Simulation summary

formula  symmetry  system  theory  remark  result
zinc telluride (ZnTe)  F-43m, cubic  vacancy–vacancy defect pair (V_Te–V_Zn), lowest-energy configuration for each charge state  r²SCAN  not checked against measurements  transition level (0/2-) above Ev 1.27 eV; d(ET − EV)/dp, 0/-2 level -111 meV/GPa; pressure coefficient of the depth of the (0/-2) charge transition level below the conduction band edge 212 meV/GPa
C_O-H complex near the a-Al2O3/a-InGaZnO4 interface  -  in the amorphous InGaZnO4, 2.8 Å away from interface 1  HSE06  one site in one model; includes a wider rearrangement of the stack; an unsure charge correction; the passivant doesn't stay bonded at the defect; its depth differs with its charge; not checked against measurements  Eb (positive if bound) vs. interstitial H 4.7 Å into amorphous InGaZnO4, EF at the valence band maximum of amorphous InGaZnO4 -0.56 eV; H dissociation energy to interstitial H 4.7 Å into a-InGaZnO4, EF at mid-gap of a-InGaZnO4 -0.56 eV; hydrogen binding energy with respect to interstitial H 4.7 Å into amorphous InGaZnO4 (positive = bound), Fermi level at the conduction-band minimum of amorphous InGaZnO4 -0.56 eV
single Au adatom at a densely packed step edge of W(110)  -  -  RPBE  the same calculation in r2SCAN+rVV10 missed its lab check on metal adatoms  adsorption energy at the step foot, relative to the free atom (negative = bound) -3.354 eV
thermal Ni(EtCp)2/NH3 ALD of Ni on Ni(111)  -  doses: 10 Pa for 2 s then 100 Pa for 10 s, with 5 s purges  a mean-field microkinetic model on RPBE//rev-vdW-DF2 (worse than guessing on published processes)  this model missed its lab check; the model has no sink for the precursor's carbon, so any that stays limits growth; saturation is unsure, as dense layers rebuild the surface; no growth of Ni; that may be false, as this functional puts deposition too far uphill  net Ni loading per cycle at T = 100 °C 0.00 atoms/nm²; net Ni loading per cycle at T = 200 °C 0.00 atoms/nm²; net Ni loading per cycle at T = 300 °C 0.00 atoms/nm²; net Ni loading per cycle at T = 400 °C 0.00 atoms/nm²
amorphous HfO2 on amorphous InGaZn4O7  -  Zn atom (bonded to 4 O at 1.94 to 2.19 Å; 2.5 Å from the defect's centre; 1.1 Å into the amorphous InGaZn4O7 from the interface) at an O vacancy with added H (charge +3; 1.0 Å into the amorphous HfO2 from the interface) in a stack  r2SCAN ΔSCF on HSE06 geometries  atoms' shifts narrowly missed their lab check; one small model of the interface; includes a wider rearrangement of the stack; atoms move off their sites; the passivant doesn't stay bonded at the defect  ΔBE(Zn 2p) vs. the interior mean of defect-free amorphous InGaZn4O7 0.63 eV
interstitial Pd in amorphous HfO2  -  in the +2 charge state, mean over the most stable site of each cell  r²SCAN  a learned potential made the glass  Pd Bader charge 0.84 e; total magnetic moment 0.0 μB
Al on Ga's site with added H near the interface of amorphous SiO2 on β-Ga2O3(-201)  -  2.5 Å from interface 1 on the β-Ga2O3 side  HSE06  one site in one model; not checked against measurements  passivation reaction energy (negative if exothermic) exchanging atoms with H2 molecules (Fermi level at mid-gap of β-Ga2O3) -1.21 eV
the reaction COH* → CO* + H* on Si-terminated HfSi(210) (axes b < c < a)  -  -  harmonic transition-state theory on optB88-vdW//rev-vdW-DF2  the same calculation in rev-vdW-DF2 missed its lab check on barriers  log10 k_fwd (s⁻¹) at 200 °C 8.1; log10 k_fwd (s⁻¹) at 300 °C 9.0; log10 k_fwd (s⁻¹) at 400 °C 9.7; log10 of the site-normalized backward rate constant in s⁻¹ at unit coverages, 300 °C 0.9
Rh(111) clean surface  -  reaction TaCl5 → TaCl4* + Cl* (dissociative adsorption), A = 0.99 nm² per surface cell  r2SCAN+rVV10  r2SCAN+rVV10's magnetism here may be an artefact  ΔZPE‡ (transition state minus adsorbed state) 0.00 eV; zero-point energy correction to the transition-state energy relative to the separated reactants 0.00 eV; ZPE correction to the adsorption energy of the unreacted adsorbed state 0.00 eV; change in the product's energy relative to the separated reactants on including ZPE 0.01 eV
Ir(111) surface with a 1/4 ML (2×2) oxygen overlayer in fcc hollow sites  -  C atom (bonded to H and 2 C, and to Ir of the surface; one of 3 alike) of intact adsorbed CpH, adsorbate coverage of 0.98 per nm²  r2SCAN+rVV10  a bond of the surface opens  r(C-H) 1.08 angstrom; length of the shortest carbon–carbon bond 1.42 angstrom; largest bonded C–C distance 1.52 angstrom; length of the C-Ir bond to the substrate 2.20 angstrom; Δz above the uppermost heavy atom of the adsorbate-free surface 1.1 angstrom
the reaction PH* → H* + P* on Al-terminated Ni2Al3(10-11)  -  -  rev-vdW-DF2  not checked against measurements  reaction energy at infinite separation of the adsorbed species -1.06 eV
Ga2O3 in the amorphous phase  -  O atom (bonded to 3 Ga; 2.61 Å from the defect) at an O vacancy holding two H (charge +2; as one H on metal and a hydroxyl; the missing O was bonded to 3 Ga; nearest metals Ga at 1.7 Å, Ga at 2.1 Å, Ga at 2.9 Å, Ga at 3.3 Å and Ga at 3.4 Å)  HSE06 on r2SCAN geometries  such values missed their lab check; a learned potential made the glass  C_Q (e²qQ/h) of ¹⁷O 5.83 MHz